DFT results

We ran HISS on SnMnBr6 (R-3) and found that its maximum site-projected spin moment is 4.707 μ_B. We ran HSE06 on VWO4 (Imm2) and found that its maximum site-projected spin moment is 2.157 μ_B. We ran r2SCAN+rVV10 on Pt3CoO6 (Cmmm) (at 4 gigapascals) (remark: not the ground state) and found that its maximum site-projected spin moment is 2.655 μ_B. When NbCrSr2O6 (C2/m) is calculated with WC (remark: not the ground state), the maximum site-projected spin moment is 2.549 μ_B.